Simulation summary

binary-encounter-Bethe (BEB) theory on Hartree-Fock orbitals with an ωB97M-V threshold run on gaseous YH(OEt)2, name: diethoxohydridoyttrium (remark: not checked against measurements; Hartree-Fock's electronic state may differ from DFT's) finished: ionization rate constant Kiz for Maxwellian electrons at Te = 2 eV = 5.1e-16 m³/s, ionization rate constant Kiz for Maxwellian electrons at Te = 3 eV = 3.8e-15 m³/s, ionization rate constant Kiz for Maxwellian electrons at Te = 5 eV = 2.4e-14 m³/s, ionization rate constant Kiz for Maxwellian electrons at Te = 10 eV = 1.2e-13 m³/s
binary-encounter-Bethe (BEB) theory on Hartree-Fock orbitals with an ωB97M-V threshold run on gaseous Ir(C4H6), name: (butadiene)iridium (remark: not checked against measurements; Hartree-Fock's electronic state may differ from DFT's) finished: ionization rate constant Kiz for Maxwellian electrons at Te = 2 eV = 1.3e-15 m³/s, ionization rate constant Kiz for Maxwellian electrons at Te = 3 eV = 6.5e-15 m³/s, ionization rate constant Kiz for Maxwellian electrons at Te = 5 eV = 3.1e-14 m³/s, ionization rate constant Kiz for Maxwellian electrons at Te = 10 eV = 1.3e-13 m³/s
binary-encounter-Bethe (BEB) theory on Hartree-Fock orbitals with an ωB97M-V threshold run on gaseous CHBr2, name: dibromomethyl radical (remark: not checked against measurements) finished: ionization rate constant Kiz for Maxwellian electrons at Te = 2 eV = 3.7e-16 m³/s, ionization rate constant Kiz for Maxwellian electrons at Te = 3 eV = 2.7e-15 m³/s, ionization rate constant Kiz for Maxwellian electrons at Te = 5 eV = 1.6e-14 m³/s, ionization rate constant Kiz for Maxwellian electrons at Te = 10 eV = 7.8e-14 m³/s
binary-encounter-Bethe (BEB) theory on Hartree-Fock orbitals with an ωB97M-V threshold run on gaseous GaH2(PH3), name: dihydrido(phosphine)gallium (remark: not checked against measurements) finished: ionization rate constant Kiz for Maxwellian electrons at Te = 2 eV = 9.8e-16 m³/s, ionization rate constant Kiz for Maxwellian electrons at Te = 3 eV = 4.6e-15 m³/s, ionization rate constant Kiz for Maxwellian electrons at Te = 5 eV = 2e-14 m³/s, ionization rate constant Kiz for Maxwellian electrons at Te = 10 eV = 8e-14 m³/s
binary-encounter-Bethe (BEB) theory on Hartree-Fock orbitals with an ωB97M-V threshold run on gaseous Al(OSiH3), name: (siloxo)aluminium (remark: not checked against measurements) finished: ionization rate constant Kiz for Maxwellian electrons at Te = 2 eV = 3.9e-16 m³/s, ionization rate constant Kiz for Maxwellian electrons at Te = 3 eV = 2.7e-15 m³/s, ionization rate constant Kiz for Maxwellian electrons at Te = 5 eV = 1.5e-14 m³/s, ionization rate constant Kiz for Maxwellian electrons at Te = 10 eV = 6.9e-14 m³/s
binary-encounter-Bethe (BEB) theory on Hartree-Fock orbitals with an ωB97M-V threshold run on gaseous Ni(C2Me2)(CO)2, name: (2-butyne)dicarbonylnickel (remark: not checked against measurements; its ionization threshold is unsure; Hartree-Fock's electronic state may differ from DFT's) finished: ionization rate constant Kiz for Maxwellian electrons at Te = 2 eV = 4.9e-16 m³/s, ionization rate constant Kiz for Maxwellian electrons at Te = 3 eV = 3.2e-15 m³/s, ionization rate constant Kiz for Maxwellian electrons at Te = 5 eV = 1.9e-14 m³/s, ionization rate constant Kiz for Maxwellian electrons at Te = 10 eV = 1e-13 m³/s
binary-encounter-Bethe (BEB) theory on Hartree-Fock orbitals with an ωB97M-V threshold run on gaseous GeCl3(NCO), name: trichloro(isocyanato)germane (remark: not checked against measurements) finished: ionization rate constant Kiz for Maxwellian electrons at Te = 2 eV = 1.3e-16 m³/s, ionization rate constant Kiz for Maxwellian electrons at Te = 3 eV = 1.6e-15 m³/s, ionization rate constant Kiz for Maxwellian electrons at Te = 5 eV = 1.4e-14 m³/s, ionization rate constant Kiz for Maxwellian electrons at Te = 10 eV = 8.7e-14 m³/s
binary-encounter-Bethe (BEB) theory on Hartree-Fock orbitals with an ωB97M-V threshold run on gaseous CoCl2(NH2), name: amidodichlorocobalt (remark: not checked against measurements; Hartree-Fock's electronic state may differ from DFT's) finished: ionization rate constant Kiz for Maxwellian electrons at Te = 2 eV = 1.6e-16 m³/s, ionization rate constant Kiz for Maxwellian electrons at Te = 3 eV = 1.6e-15 m³/s, ionization rate constant Kiz for Maxwellian electrons at Te = 5 eV = 1.3e-14 m³/s, ionization rate constant Kiz for Maxwellian electrons at Te = 10 eV = 7.2e-14 m³/s
binary-encounter-Bethe (BEB) theory on Hartree-Fock orbitals with an ωB97M-V threshold run on gaseous GeH3(OtBu), name: (tert-butoxy)germane (remark: not checked against measurements) finished: ionization rate constant Kiz for Maxwellian electrons at Te = 2 eV = 2.4e-16 m³/s, ionization rate constant Kiz for Maxwellian electrons at Te = 3 eV = 2.3e-15 m³/s, ionization rate constant Kiz for Maxwellian electrons at Te = 5 eV = 1.7e-14 m³/s, ionization rate constant Kiz for Maxwellian electrons at Te = 10 eV = 1e-13 m³/s
binary-encounter-Bethe (BEB) theory on Hartree-Fock orbitals with an ωB97M-V threshold run on gaseous Ir(OMe)3, name: trimethoxoiridium (remark: not checked against measurements; Hartree-Fock's electronic state may differ from DFT's) finished: ionization rate constant Kiz for Maxwellian electrons at Te = 2 eV = 4.9e-16 m³/s, ionization rate constant Kiz for Maxwellian electrons at Te = 3 eV = 3.4e-15 m³/s, ionization rate constant Kiz for Maxwellian electrons at Te = 5 eV = 2.1e-14 m³/s, ionization rate constant Kiz for Maxwellian electrons at Te = 10 eV = 1.1e-13 m³/s
binary-encounter-Bethe (BEB) theory on Hartree-Fock orbitals with an ωB97M-V threshold run on gaseous Mo(CO)4(PMe3), name: tetracarbonyl(trimethylphosphine)molybdenum (remark: not checked against measurements; Hartree-Fock's electronic state may differ from DFT's) finished: ionization rate constant Kiz for Maxwellian electrons at Te = 2 eV = 1.6e-15 m³/s, ionization rate constant Kiz for Maxwellian electrons at Te = 3 eV = 8.4e-15 m³/s, ionization rate constant Kiz for Maxwellian electrons at Te = 5 eV = 4.1e-14 m³/s, ionization rate constant Kiz for Maxwellian electrons at Te = 10 eV = 1.9e-13 m³/s
binary-encounter-Bethe (BEB) theory on Hartree-Fock orbitals with an ωB97M-V threshold run on gaseous VF, name: vanadium monofluoride (remark: not checked against measurements; Hartree-Fock's electronic state may differ from DFT's) finished: ionization rate constant Kiz for Maxwellian electrons at Te = 2 eV = 5.9e-16 m³/s, ionization rate constant Kiz for Maxwellian electrons at Te = 3 eV = 2.8e-15 m³/s, ionization rate constant Kiz for Maxwellian electrons at Te = 5 eV = 1.1e-14 m³/s, ionization rate constant Kiz for Maxwellian electrons at Te = 10 eV = 4.3e-14 m³/s
binary-encounter-Bethe (BEB) theory on Hartree-Fock orbitals with an ωB97M-V threshold run on gaseous SF6, name: sulfur hexafluoride (remark: not checked against measurements; its ionization threshold is unsure) finished: ionization rate constant Kiz for Maxwellian electrons at Te = 2 eV = 7.5e-18 m³/s, ionization rate constant Kiz for Maxwellian electrons at Te = 3 eV = 1.6e-16 m³/s, ionization rate constant Kiz for Maxwellian electrons at Te = 5 eV = 2.3e-15 m³/s, ionization rate constant Kiz for Maxwellian electrons at Te = 10 eV = 2.4e-14 m³/s
binary-encounter-Bethe (BEB) theory on Hartree-Fock orbitals with an ωB97M-V threshold run on gaseous SiMe3(O2CH), name: (formato)trimethylsilane (remark: not checked against measurements) finished: ionization rate constant Kiz for Maxwellian electrons at Te = 2 eV = 1.7e-16 m³/s, ionization rate constant Kiz for Maxwellian electrons at Te = 3 eV = 1.8e-15 m³/s, ionization rate constant Kiz for Maxwellian electrons at Te = 5 eV = 1.5e-14 m³/s, ionization rate constant Kiz for Maxwellian electrons at Te = 10 eV = 9.2e-14 m³/s
binary-encounter-Bethe (BEB) theory on Hartree-Fock orbitals with an ωB97M-V threshold run on gaseous Ga(AsH3), name: (arsine)gallium (remark: not checked against measurements) finished: ionization rate constant Kiz for Maxwellian electrons at Te = 2 eV = 2.8e-15 m³/s, ionization rate constant Kiz for Maxwellian electrons at Te = 3 eV = 1e-14 m³/s, ionization rate constant Kiz for Maxwellian electrons at Te = 5 eV = 3.4e-14 m³/s, ionization rate constant Kiz for Maxwellian electrons at Te = 10 eV = 1.1e-13 m³/s
binary-encounter-Bethe (BEB) theory on Hartree-Fock orbitals with an ωB97M-V threshold run on gaseous OF, name: oxygen monofluoride (remark: not checked against measurements) finished: ionization rate constant Kiz for Maxwellian electrons at Te = 2 eV = 6.1e-18 m³/s, ionization rate constant Kiz for Maxwellian electrons at Te = 3 eV = 9e-17 m³/s, ionization rate constant Kiz for Maxwellian electrons at Te = 5 eV = 1e-15 m³/s, ionization rate constant Kiz for Maxwellian electrons at Te = 10 eV = 8.7e-15 m³/s
binary-encounter-Bethe (BEB) theory on Hartree-Fock orbitals with an ωB97M-V threshold run on gaseous SbHF2, name: difluorohydridoantimony (remark: not checked against measurements) finished: ionization rate constant Kiz for Maxwellian electrons at Te = 2 eV = 8.5e-17 m³/s, ionization rate constant Kiz for Maxwellian electrons at Te = 3 eV = 7.7e-16 m³/s, ionization rate constant Kiz for Maxwellian electrons at Te = 5 eV = 5.6e-15 m³/s, ionization rate constant Kiz for Maxwellian electrons at Te = 10 eV = 3.3e-14 m³/s
binary-encounter-Bethe (BEB) theory on Hartree-Fock orbitals with an ωB97M-V threshold run on gaseous ScH2(NH2), name: amidodihydridoscandium (remark: not checked against measurements; Hartree-Fock's electronic state may differ from DFT's) finished: ionization rate constant Kiz for Maxwellian electrons at Te = 2 eV = 3.4e-16 m³/s, ionization rate constant Kiz for Maxwellian electrons at Te = 3 eV = 2.5e-15 m³/s, ionization rate constant Kiz for Maxwellian electrons at Te = 5 eV = 1.4e-14 m³/s, ionization rate constant Kiz for Maxwellian electrons at Te = 10 eV = 6.3e-14 m³/s
binary-encounter-Bethe (BEB) theory on Hartree-Fock orbitals with an ωB97M-V threshold run on gaseous La(iPrCp)3, name: tris(isopropylcyclopentadienyl)lanthanum (remark: not checked against measurements; its ionization threshold is unsure; Hartree-Fock's electronic state may differ from DFT's) finished: ionization rate constant Kiz for Maxwellian electrons at Te = 2 eV = 2.8e-15 m³/s, ionization rate constant Kiz for Maxwellian electrons at Te = 3 eV = 1.7e-14 m³/s, ionization rate constant Kiz for Maxwellian electrons at Te = 5 eV = 9e-14 m³/s, ionization rate constant Kiz for Maxwellian electrons at Te = 10 eV = 4.3e-13 m³/s
binary-encounter-Bethe (BEB) theory on Hartree-Fock orbitals with an ωB97M-V threshold run on gaseous Ti(C5Me5), name: (pentamethylcyclopentadienyl)titanium (remark: not checked against measurements; Hartree-Fock's electronic state may differ from DFT's; a ground state's spin is unsure) finished: ionization rate constant Kiz for Maxwellian electrons at Te = 2 eV = 4.7e-15 m³/s, ionization rate constant Kiz for Maxwellian electrons at Te = 3 eV = 1.7e-14 m³/s, ionization rate constant Kiz for Maxwellian electrons at Te = 5 eV = 6.3e-14 m³/s, ionization rate constant Kiz for Maxwellian electrons at Te = 10 eV = 2.4e-13 m³/s
binary-encounter-Bethe (BEB) theory on Hartree-Fock orbitals with an ωB97M-V threshold run on gaseous CuCl(C2Me2), name: (2-butyne)chlorocopper (remark: not checked against measurements; its ionization threshold is unsure; Hartree-Fock's electronic state may differ from DFT's) finished: ionization rate constant Kiz for Maxwellian electrons at Te = 2 eV = 5.1e-16 m³/s, ionization rate constant Kiz for Maxwellian electrons at Te = 3 eV = 3.5e-15 m³/s, ionization rate constant Kiz for Maxwellian electrons at Te = 5 eV = 2e-14 m³/s, ionization rate constant Kiz for Maxwellian electrons at Te = 10 eV = 1e-13 m³/s
binary-encounter-Bethe (BEB) theory on Hartree-Fock orbitals with an ωB97M-V threshold run on gaseous BeBr2, name: beryllium dibromide (remark: not checked against measurements) finished: ionization rate constant Kiz for Maxwellian electrons at Te = 2 eV = 2.4e-16 m³/s, ionization rate constant Kiz for Maxwellian electrons at Te = 3 eV = 2.2e-15 m³/s, ionization rate constant Kiz for Maxwellian electrons at Te = 5 eV = 1.5e-14 m³/s, ionization rate constant Kiz for Maxwellian electrons at Te = 10 eV = 7.6e-14 m³/s
binary-encounter-Bethe (BEB) theory on Hartree-Fock orbitals with an ωB97M-V threshold run on gaseous Si(vinyl)F, name: fluoro(vinyl)silicon (remark: not checked against measurements) finished: ionization rate constant Kiz for Maxwellian electrons at Te = 2 eV = 3.5e-16 m³/s, ionization rate constant Kiz for Maxwellian electrons at Te = 3 eV = 2.4e-15 m³/s, ionization rate constant Kiz for Maxwellian electrons at Te = 5 eV = 1.3e-14 m³/s, ionization rate constant Kiz for Maxwellian electrons at Te = 10 eV = 6.3e-14 m³/s
binary-encounter-Bethe (BEB) theory on Hartree-Fock orbitals with an ωB97M-V threshold run on gaseous SF5Br, name: bromopentafluorosulfur (remark: not checked against measurements) finished: ionization rate constant Kiz for Maxwellian electrons at Te = 2 eV = 1e-16 m³/s, ionization rate constant Kiz for Maxwellian electrons at Te = 3 eV = 1e-15 m³/s, ionization rate constant Kiz for Maxwellian electrons at Te = 5 eV = 7.9e-15 m³/s, ionization rate constant Kiz for Maxwellian electrons at Te = 10 eV = 5e-14 m³/s